Simulation summary

Within r²SCAN+rVV10, Sr2CuGeSi2 (space group Pmm2) is found to have a net magnetic moment μ of 0.0 Bohr magnetons per atom.
Within r²SCAN+D4, selenium(IV) fluoride (SeF4) (space group P212121) is found to have a net magnetic moment μ of 0.0 Bohr magnetons per atom.
Cd3BeS4 (space group P-43m) was studied in r2SCAN, where its net magnetic moment μ equals 0.0 Bohr magnetons per atom.
Within r2SCAN, LaCuTe2 (space group R-3m) is found to have a net magnetic moment μ of 0.0 Bohr magnetons per atom.
TiTa2Mo (space group Immm) was studied in r2SCAN, where its net magnetic moment μ equals 0.0 Bohr magnetons per atom.
Within r2SCAN, zinc hydroxide phosphate (Zn2(PO4)(OH)) (space group P-1) is found to have a net magnetic moment μ of 0.0 Bohr magnetons per atom.
Cu2Al2TeSe3 (space group C2) was studied in r²SCAN+rVV10, where its net magnetic moment μ equals 0.0 Bohr magnetons per atom.
Nb3TeI7 (space group R3m) was studied in r²SCAN+rVV10, where its net magnetic moment μ equals 0.0 Bohr magnetons per atom.
KSn4S8 (space group C2/m) was studied in r²SCAN+rVV10, where its net magnetic moment μ equals 0.0 Bohr magnetons per atom.
Ga2Ti2O7 (space group P-1) was studied in r²SCAN+U, where its net magnetic moment μ equals 0.0 Bohr magnetons per atom.
Within r2SCAN, LaAu2AlGe (space group P4/nmm) is found to have a net magnetic moment μ of 0.0 Bohr magnetons per atom.
Ti2ON (space group R-3m) was studied in r2SCAN, where its net magnetic moment μ equals 0.0 Bohr magnetons per atom.